First-principles data

Crystal & Case & Theory & Remark & Result \\
\hline
two-atom system of uncharged Cl and Xe in free space & lowest electronic state found, relative to the separate atoms & scalar-relativistic LDA & not checked against measurements & interatomic potential at 0.25 Å 9483.5 eV; interatomic potential at 0.3 Å 6289.1 eV; interatomic potential at 0.35 Å 4240.9 eV; interatomic potential at 0.4 Å 2976.0 eV; interatomic potential at 0.45 Å 2165.4 eV; interatomic potential at 0.5 Å 1626.4 eV \\
an isolated pair of neutral Y atoms & lowest electronic state found, relative to the separate atoms & scalar-relativistic ωB97M-V & not checked against measurements & interatomic potential at 0.3 Å 9494.3 eV; interatomic potential at 0.35 Å 6335.0 eV; interatomic potential at 0.4 Å 4449.8 eV; interatomic potential at 0.45 Å 3249.5 eV; interatomic potential at 0.5 Å 2324.9 eV; interatomic potential at 0.6 Å 1266.3 eV \\
two-atom system of uncharged Zr and Sn in free space & lowest electronic state found, relative to the separate atoms & scalar-relativistic CCSD(T) & not checked against measurements & interatomic potential at 0.4 Å 5519.3 eV; interatomic potential at 0.5 Å 2895.8 eV; interatomic potential at 0.6 Å 1676.2 eV; interatomic potential at 0.7 Å 995.2 eV; interatomic potential at 0.8 Å 591.9 eV; interatomic potential at 0.9 Å 365.0 eV \\
two-atom system of uncharged Mg and Cu in free space & lowest electronic state found, relative to the separate atoms & scalar-relativistic ωB97M-V & not checked against measurements & interatomic potential at 1.6 Å 3.985 eV; interatomic potential at 1.8 Å 1.338 eV; interatomic potential at 2 Å 0.048 eV; interatomic potential at 2.2 Å -0.526 eV \\
two-atom system of uncharged S and Sc in free space & lowest electronic state found, relative to the separate atoms & scalar-relativistic r²SCAN & not checked against measurements & interatomic potential at 0.45 Å 1017.7 eV; interatomic potential at 0.5 Å 765.2 eV; interatomic potential at 0.6 Å 463.0 eV; interatomic potential at 0.7 Å 299.6 eV; interatomic potential at 0.8 Å 192.9 eV; interatomic potential at 0.9 Å 119.8 eV \\
two-atom system of uncharged Na and P in free space & lowest electronic state found, relative to the separate atoms & scalar-relativistic CCSD(T) & not checked against measurements & interatomic potential at 2.4 Å -1.005 eV \\
two-atom system of uncharged C and Mo in free space & lowest electronic state found, relative to the separate atoms & scalar-relativistic r²SCAN & not checked against measurements & interatomic potential at 1.5 Å -3.802 eV \\
an isolated pair of neutral Cd atoms & lowest electronic state found, relative to the separate atoms & scalar-relativistic ωB97M-V & not checked against measurements & interatomic potential at 1.4 Å 51.01 eV; interatomic potential at 1.5 Å 33.93 eV; interatomic potential at 1.6 Å 22.61 eV; interatomic potential at 1.8 Å 10.24 eV; interatomic potential at 2 Å 4.761 eV; interatomic potential at 2.2 Å 2.256 eV \\
two-atom system of uncharged S and Ca in free space & lowest electronic state found, relative to the separate atoms & scalar-relativistic CCSD(T) & not checked against measurements & interatomic potential at 0.45 Å 997.0 eV; interatomic potential at 0.5 Å 750.0 eV; interatomic potential at 0.6 Å 458.0 eV; interatomic potential at 0.7 Å 301.4 eV; interatomic potential at 0.8 Å 199.8 eV; interatomic potential at 0.9 Å 128.5 eV \\
two-atom system of uncharged Os and Bi in free space & lowest electronic state found, relative to the separate atoms & scalar-relativistic CCSD(T) & not checked against measurements; lacks spin-orbit coupling, which matters here; less sure, as one determinant describes the pair poorly & interatomic potential at 1.6 Å 28.35 eV \\
two-atom system of uncharged P and Rh in free space & lowest electronic state found, relative to the separate atoms & scalar-relativistic ωB97M-V & not checked against measurements & interatomic potential at 1.1 Å 58.45 eV; interatomic potential at 1.2 Å 34.55 eV; interatomic potential at 1.3 Å 19.71 eV; interatomic potential at 1.4 Å 10.25 eV; interatomic potential at 1.5 Å 4.371 eV; interatomic potential at 1.6 Å 0.784 eV \\
an isolated pair of neutral Nb and Te atoms & lowest electronic state found, relative to the separate atoms & scalar-relativistic CCSD(T) & not checked against measurements & interatomic potential at 1.4 Å 52.78 eV; interatomic potential at 1.5 Å 34.62 eV; interatomic potential at 1.6 Å 22.08 eV; interatomic potential at 1.8 Å 6.987 eV; interatomic potential at 2 Å -0.017 eV; interatomic potential at 2.2 Å -2.969 eV \\